Calculated properties

* CaIn2 (space group Cmcm), Pb substituting for In, under +1% of biaxial strain in the (10-10) plane, 25% Pb: vdW-DF-C09 DOS near EF (about ±0.4 eV) 0.400 states/eV per atom
* NbZr2N3 (space group P-3m1, #164), C_N (next to 6 Zr), substituted fraction x = 1/12: GGA-PBEsol DOS near EF (about ±0.4 eV) 0.346 states/eV per atom
* Si4GeC3 (space group P-43m, #215), N_Ge, doped with 12.5% nitrogen: GGA-PBE DOS near EF (about ±0.4 eV) 0.055 states/eV per atom
* rock-salt LaAs, neutral V_La, 54-atom supercell: GGA-PBE (remark: doubtful) DOS near EF (about ±0.4 eV) 0.297 states/eV per atom
* NbZrO4 (space group P-4m2), under -2.4% of biaxial strain in the (001) plane: GGA-PBEsol (remark: doubtful) DOS near EF (about ±0.4 eV) 0.527 states/eV per atom
* Pb3Sr (space group Pm-3m, #221): GGA-PBE (remark: doubtful) DOS near EF (about ±0.4 eV) 0.503 states/eV per atom
* quaternary Heusler SnNiCoMn: GGA-PBE DOS near EF (about ±0.4 eV) 0.692 states/eV per atom, spin polarization around the Fermi energy -32.16 %, max. atomic spin moment ms 3.445 μB
* TaSi3C2Ge2 (space group Cm, #8), Sb_Si (site 1 of 3), substituted fraction x = 1/9: GGA-PBE DOS near EF (about ±0.4 eV) 0.204 states/eV per atom
* Ni8PtFe3 (space group Pmmm, #47), Co_Ni (site 1 of 5), doped with 12.5% cobalt: GGA-PBE DOS near EF (about ±0.4 eV) 0.763 states/eV per atom, spin polarization around the Fermi energy -53.16 %, cell spin magnetic moment 15.02 μB, max. atomic spin moment ms 2.951 μB
* MoGeSi (space group Pmn21, #31), W_Mo (next to 5 Ge and 4 Si), doped with 25% tungsten: rSCAN DOS near EF (about ±0.4 eV) 0.105 states/eV per atom
* ZrTiSi2 (space group Pmn21): LDA DOS near EF (about ±0.4 eV) 0.388 states/eV per atom
* WTaC (space group P3m1, #156), neutral V_W, 27-atom supercell: r²SCAN DOS near EF (about ±0.4 eV) 0.342 states/eV per atom
* Ta2PdTe3Se3, two-dimensional structure: GGA-PBEsol DOS near EF (about ±0.4 eV) 0.225 states/eV per atom
* CoS2 (space group Pa-3, #205), Cl_S, substituted fraction x = 1/16: GGA-PBEsol DOS near EF (about ±0.4 eV) 0.577 states/eV per atom, spin polarization around the Fermi energy 17.79 %, cell spin magnetic moment 5.613 μB, max. atomic spin moment ms 0.786 μB
* VMoSeTe3 (space group P3m1, #156), neutral Mo_Te (site 3 of 3), 24-atom supercell: rev-vdW-DF2 DOS near EF (about ±0.4 eV) 0.621 states/eV per atom, spin polarization around the Fermi energy -13.28 %, max. atomic spin moment ms 0.778 μB
* BiIn (space group P4/nmm, #129): LDA DOS near EF (about ±0.4 eV) 0.338 states/eV per atom